Simulation summary

Calculations on the initial uptake of isopropoxodimethylaluminium with no inhibitor on adsorbate-free TiN(100) paired with non-crystalline SiO₂ bearing 4.1 OH per square nanometre (precursor gas at 10 Pa) with transition-state theory on rev-vdW-DF2//r2SCAN+rVV10 (no better than guessing on published processes) (remark: this method missed its lab check on sticking probabilities; first steps on ideal surfaces, not a film's selectivity; one patch of a glass that a learned potential made; the limits are for a further step that takes 1 s or no time; the reference surface relaxed to a lower form; the slab has a lower form; this approach missed its lab check on selectivity; uptake on SiO2 may be too high; uptake on TiN(100) may be too high) yield a lower limit of log10 of the uptake rate on TiN(100) over that on SiO2 (350 °C) of -3.1 and a upper limit of log10 of the uptake rate on TiN(100) over that on SiO2 (350 °C) of 0.0.